r²SCAN+rVV10 run on ScAsSe₃ (Pnma, No. 62) finished: E_f = -1.03 eV per atom
r2SCAN run on BaS2 (C2/c) finished: E_f = -1.67 eV per atom
HSE06+D3 run on TlInSe2 (R3m) finished: E_f = -0.61 eV per atom
r2SCAN run on NaBiP2Se6 (P21) finished: E_f = -0.44 eV per atom
r²SCAN+U run on PbBiFeTiO₆ (Pc, No. 7) finished: E_f = -2.02 eV per atom
r²SCAN+rVV10 run on vacancy-ordered double perovskite Cs2TeBr6 (Fm-3m) finished: E_f = -1.25 eV per atom
r2SCAN run on V₂O (P4₂/mnm, No. 136), ISPIN = 1 finished: E_f = -1.33 eV per atom [lab value: V2O (phase not stated): formation enthalpy = -456 kJ/mol]
r²SCANh run on Zn₄Te₃S (Pmc2₁, No. 26) finished: E_f = -0.69 eV per atom